{"formula": "PtAl2", "sg": "Fm-3m", "case": "CaF2-type, under uniaxial tensile stress along [111]", "xc": "r2SCAN", "remark": "past the first instability in r2SCAN", "strain perpendicular to both the pulling direction and [1-10] at 17.5% axial extension [%]": -5.9, "strain perpendicular to both the pulling direction and [1-10] at 20% axial extension [%]": -6.7, "strain perpendicular to both the pulling direction and [1-10] at 22.5% axial extension [%]": -7.3, "strain perpendicular to both the pulling direction and [1-10] at 25% axial extension [%]": -7.8, "strain perpendicular to both the pulling direction and [1-10] at 27.5% axial extension [%]": -8.2, "strain perpendicular to both the pulling direction and [1-10] at 30% axial extension [%]": -8.5}
{"formula": "Si", "sg": "Fd-3m", "case": "ordered Ge-for-Si substitution (1 per 2 Si sites), neutral SiGe supercell, space group F-43m, uniaxial tension along [111], all other stress components relaxed", "xc": "r2SCAN", "strain perpendicular to both the pulling direction and [1-10] at 15% axial extension [%]": -1.2, "strain perpendicular to both the pulling direction and [1-10] at 17.5% axial extension [%]": -1.3, "strain perpendicular to both the pulling direction and [1-10] at 20% axial extension [%]": -1.4, "strain perpendicular to both the pulling direction and [1-10] at 22.5% axial extension [%]": -1.5}
{"formula": "Mo", "sg": "Im-3m", "case": "under a constant hydrostatic tension of 2 GPa, in tension along [111], other stresses relaxed, stress and strain counted from the hydrostatic state", "xc": "r2SCAN", "lateral strain ε_lat parallel to [1-10] at 15% axial extension [%]": -4.3, "lateral strain ε_lat parallel to [1-10] at 17.5% axial extension [%]": -4.8, "lateral strain ε_lat parallel to [1-10] at 20% axial extension [%]": -5.4}
{"formula": "InAs", "sg": "F-43m", "case": "in tension along [111], other stresses relaxed", "xc": "r2SCAN", "lateral strain ε_lat parallel to [1-10] at 15% axial extension [%]": -2.0, "lateral strain ε_lat parallel to [1-10] at 16.4% axial extension [%]": -2.0, "lateral strain ε_lat parallel to [1-10] at 17.5% axial extension [%]": -2.0, "lateral strain ε_lat parallel to [1-10] at 18.8% axial extension [%]": -1.9, "lateral strain ε_lat parallel to [1-10] at 20% axial extension [%]": -1.8}
{"formula": "NiAl", "sg": "Pm-3m", "case": "stretched along [100], otherwise unconstrained", "xc": "r2SCAN", "remark": "past the first instability in r2SCAN", "lateral strain ε_lat parallel to [010] at 40% axial extension [%]": -10.6, "lateral strain ε_lat parallel to [010] at 42.5% axial extension [%]": -10.8, "lateral strain ε_lat parallel to [010] at 45% axial extension [%]": -10.9, "lateral strain ε_lat parallel to [010] at 47.5% axial extension [%]": -11.1, "lateral strain ε_lat parallel to [010] at 50% axial extension [%]": -11.2, "lateral strain ε_lat parallel to [010] at 52.5% axial extension [%]": -11.3}
{"formula": "BaTiO3", "sg": "P4mm", "case": "tetragonal perovskite structure, in tension along [001], other stresses relaxed", "xc": "r2SCAN", "remark": "in r2SCAN the structure is unstable, or nearly so, even before it's strained; the structure may change to another form before the highest stress", "strain perpendicular to both the pulling direction and [100] at 27.5% axial extension [%]": -5.0, "strain perpendicular to both the pulling direction and [100] at 30% axial extension [%]": -5.4, "strain perpendicular to both the pulling direction and [100] at 32.5% axial extension [%]": -5.8, "strain perpendicular to both the pulling direction and [100] at 35% axial extension [%]": -6.1, "strain perpendicular to both the pulling direction and [100] at 37.5% axial extension [%]": -6.5, "strain perpendicular to both the pulling direction and [100] at 40% axial extension [%]": -6.8}
{"formula": "GaN", "sg": "P6_3mc", "case": "ordered Be-for-Ga substitution (1 per 8 Ga sites), wurtzite-type, uncharged Ga7BeN8 cell in space group P3m1, [0001] tensile loading with all other stresses relaxed to zero", "xc": "r2SCAN", "strain perpendicular to both the pulling direction and [2-1-10] at 1% axial extension [%]": -0.2, "strain perpendicular to both the pulling direction and [2-1-10] at 2.5% axial extension [%]": -0.5, "strain perpendicular to both the pulling direction and [2-1-10] at 5% axial extension [%]": -0.9, "strain perpendicular to both the pulling direction and [2-1-10] at 7.5% axial extension [%]": -1.3, "strain perpendicular to both the pulling direction and [2-1-10] at 8.8% axial extension [%]": -1.4, "strain perpendicular to both the pulling direction and [2-1-10] at 9.4% axial extension [%]": -1.5}
{"formula": "Ir", "sg": "Fm-3m", "case": "under a constant hydrostatic pressure of 8 GPa, in tension along [100], other stresses relaxed, stress and strain counted from the hydrostatic state", "xc": "r2SCAN", "remark": "past the first instability in r2SCAN", "lateral strain ε_lat parallel to [010] at 12.5% axial extension [%]": -2.9, "lateral strain ε_lat parallel to [010] at 15% axial extension [%]": -3.4, "lateral strain ε_lat parallel to [010] at 17.5% axial extension [%]": -3.9, "lateral strain ε_lat parallel to [010] at 20% axial extension [%]": -4.4, "lateral strain ε_lat parallel to [010] at 22.5% axial extension [%]": -4.9, "lateral strain ε_lat parallel to [010] at 25% axial extension [%]": -5.3}